Calculated properties

DFT-LDA run on TiNbMnRu(110) surface [P4mm], thickness t = 19.3 Å finished: average DOS within approximately ±0.2 eV of the Fermi level = 0.548 states/eV per atom
HSEsol run on Ti2PdCu2 [P4/nmm] finished: average DOS within approximately ±0.2 eV of the Fermi level = 0.312 states/eV per atom
DFT-LDA run on Zr3Ir2RhAl3 [P-62m] finished: average DOS within approximately ±0.2 eV of the Fermi level = 0.584 states/eV per atom
GAM run on Hf3Mn2Ir [P4/mmm], (110) surface, 8.9 Å film finished: average DOS within approximately ±0.2 eV of the Fermi level = 0.756 states/eV per atom, electron spin polarization in an energy window around E_F = -49.00 %, largest local magnetic moment (spin contribution) = 3.199 μ_B